Calculated properties

monoclinic (P21/c) HfO2, clamped to the polar phase's (111) plane at +2% biaxial strain, in its own lowest orientation by DFT-LDA (remark: not checked against measurements) => film energy relative to the polar orthorhombic phase (Pca2_1) film -17.5 meV per formula unit
tetragonal (P42/nmc) ZrO2 with Sc on 6.25% of the cation sites and compensating vacancies on 1.56% of the O sites, clamped to the polar phase's (001) plane at -1% biaxial strain, in its own lowest orientation, one quasi-random Zr30Sc2O63 cell by HSE06 on r2SCAN+rVV10 geometries (remark: the same calculation in r2SCAN+rVV10 missed its lab check) => film energy relative to the polar orthorhombic phase (Pca2_1) film 16.3 meV per formula unit
Sr-substituted polar orthorhombic HfO2 with Sr on 3.12% of cation sites and 1.56% of the O sites vacant to compensate it, epitaxially strained to the (111) plane of the polar phase at 0% biaxial strain, in its own lowest-energy orientation, single Hf31SrO63 SQS by r2SCAN meta-GGA (remark: not checked against measurements) => film energy relative to the polar orthorhombic phase (Pca2_1) film 0.0 meV per formula unit
monoclinic (P21/c) HfO2 with Si on 6.25% of the cation sites, clamped to the polar phase's (111) plane at -1% biaxial strain, in its own lowest orientation, one quasi-random Hf30Si2O64 cell by r2SCAN meta-GGA (remark: not checked against measurements; the monoclinic phase is strongly distorted) => film energy relative to the polar orthorhombic phase (Pca2_1) film -26.8 meV per formula unit
Al-substituted polar orthorhombic HfO2 with Al on 6.25% of cation sites and 1.56% of the O sites vacant to compensate it, epitaxially strained to the (001) plane of the polar phase at +1% biaxial strain, in its own lowest-energy orientation, single Hf30Al2O63 SQS by r2SCAN+rVV10 (remark: not checked against measurements) => film energy relative to the polar orthorhombic phase (Pca2_1) film -5.2 meV per formula unit
antipolar orthorhombic (Pbca) HfO2 doped with 6.25 cat.% Ti, epitaxially strained to the (111) plane of the polar phase at +1% biaxial strain, in its own lowest-energy orientation, single Hf30Ti2O64 SQS by DFT-LDA (remark: not checked against measurements) => film energy relative to the polar orthorhombic phase (Pca2_1) film -10.8 meV per formula unit
Ca-substituted polar orthorhombic Hf0.5Zr0.5O2 with Ca on 3.12% of cation sites and 1.56% of the O sites vacant to compensate it, epitaxially strained to the (111) plane of the polar phase at +3% biaxial strain, in its own lowest-energy orientation, single Zr16Hf15CaO63 SQS by DFT-LDA (remark: not checked against measurements) => film energy relative to the polar orthorhombic phase (Pca2_1) film 0.0 meV per formula unit
P21/c HfO2 with 3.12% of the cations replaced by Mg, charge-balanced by O vacancies at 1.56% site concentration, epitaxially strained to the (111) plane of the polar phase at +2% biaxial strain, in its own lowest-energy orientation, single Hf31MgO63 SQS by DFT-LDA (remark: not checked against measurements) => film energy relative to the polar orthorhombic phase (Pca2_1) film -16.1 meV per formula unit